{"compound": "VFe5S8", "space_group": "Pm", "system": "at 10 GPa", "method": "r2SCAN", "V/N [Å3/atom]": 13.9}
{"compound": "HfZrW2C4", "space_group": "P2/m", "method": "HSE06", "V/N [Å3/atom]": 11.2}